With B2GP-PLYP-D3(BJ)//ωB97X-D3(BJ), we obtain for the reaction Co(SiCl3)(CO)3(g) + e⁻ → Co(SiCl3)(CO)2⁻(g) + CO(g) (remark: not checked against measurements; the double hybrid and the other functionals disagree; spin-contaminated) a thermochemical reaction threshold ΔE(0 K) of 0.56 eV.
With ωB97M-V//ωB97X-D3(BJ), we obtain for the gas-phase dissociative ionization e⁻ + Sn(SiH3)4 → Sn(SiH3)3⁺ + SiH3 + 2 e⁻ (remark: not checked against measurements) a thermochemical reaction threshold ΔE(0 K) of 9.52 eV.
With r2SCAN-D4//ωB97X-D3(BJ), we obtain for the gas-phase dissociative ionization e⁻ + Hf(vinyl)Cl3 → Hf(vinyl)Cl2⁺ + Cl + 2 e⁻ (remark: not checked against measurements) a thermochemical reaction threshold ΔE(0 K) of 12.18 eV.
With CCSD(T)//ωB97X-D3(BJ), we obtain for the gas-phase ion-pair formation e⁻ + SiI(OMe)2 → Si(OMe)2⁺ + I⁻ + e⁻ (remark: not checked against measurements) a thermochemical reaction threshold ΔE(0 K) of 6.87 eV.
With ωB97M-V//ωB97X-D3(BJ), we obtain for the gas-phase dissociative ionization e⁻ + TaCl5(thf) → TaCl5⁺ + THF + 2 e⁻ (thf: tetrahydrofuran) (remark: not checked against measurements) a thermochemical reaction threshold ΔE(0 K) of 11.45 eV.
With ωB97M-V//ωB97X-D3(BJ), we obtain for the gas-phase ion-pair formation e⁻ + InMe3(PH3) → InMe3⁻ + PH3⁺ + e⁻ (remark: not checked against measurements) a thermochemical reaction threshold ΔE(0 K) of 9.91 eV.
With PBE0-D3(BJ)//ωB97X-D3(BJ), we obtain for the gas-phase dissociative ionization e⁻ + P(vinyl) → P + C2H3⁺ + 2 e⁻ (remark: not checked against measurements) a thermochemical reaction threshold ΔE(0 K) of 12.34 eV.
Calculations on the gas-phase ion-pair formation e⁻ + MeC≡CMe → CH3CCCH2⁺ + H⁻ + e⁻ (parent molecule: 2-butyne) with PBE0-D3(BJ)//ωB97X-D3(BJ) (remark: not checked against measurements) yield a thermochemical reaction threshold ΔE(0 K) of 10.96 eV.
With PBE0-D3(BJ)//ωB97X-D3(BJ), we obtain for the gas-phase dissociative electron attachment e⁻ + Ni(CO)(CNMe) → Ni(CO) + CNMe⁻ (as loosely held pieces) (CNMe: methyl isocyanide) (remark: not checked against measurements) a thermochemical reaction threshold ΔE(0 K) of 2.44 eV.
Calculations on the gas-phase dissociative electron attachment e⁻ + AsH2(NMe2) → AsH(NMe2) + H⁻ with r2SCAN-D4//ωB97X-D3(BJ) (remark: not checked against measurements) yield a thermochemical reaction threshold ΔE(0 K) of 2.06 eV.
Calculations on the ionizing electron–InOI collision yielding an InO cation made of loosely bound fragments, neutral I and 2 free electrons in the gas phase with ωB97M-V//ωB97X-D3(BJ) (remark: not checked against measurements) yield a thermochemical reaction threshold ΔE(0 K) of 10.90 eV.
With r2SCAN-D4//ωB97X-D3(BJ), we obtain for the gas-phase ion-pair formation e⁻ + AlMe2(NiPr2) → AlMe2⁻ + NiPr2⁺ (rearranged) + e⁻ (remark: not checked against measurements) a thermochemical reaction threshold ΔE(0 K) of 8.21 eV.
Calculations on the gas-phase dissociative electron attachment e⁻ + NbF4(NHMe) → NbF3(NHMe)⁻ + F with PBE0-D3(BJ)//ωB97X-D3(BJ) (remark: not checked against measurements) yield a thermochemical reaction threshold ΔE(0 K) of 4.51 eV.
Calculations on dissociative electron capture by gaseous MoSF2 to give MoSF + F⁻ with r2SCAN-D4//ωB97X-D3(BJ) (remark: not checked against measurements) yield a thermochemical reaction threshold ΔE(0 K) of 2.13 eV.
With B2GP-PLYP-D3(BJ)//ωB97X-D3(BJ), we obtain for the gas-phase ion-pair formation e⁻ + TaO2I → TaOI⁺ + O⁻ + e⁻ (remark: not checked against measurements) a thermochemical reaction threshold ΔE(0 K) of 13.33 eV.
Calculations on the gas-phase ion-pair formation e⁻ + IrS → Ir⁺ + S⁻ + e⁻ with B2GP-PLYP-D3(BJ)//ωB97X-D3(BJ) (remark: not checked against measurements; includes a large, rough spin-orbit shift; a ground state's spin is unsure) yield a thermochemical reaction threshold ΔE(0 K) of 11.14 eV.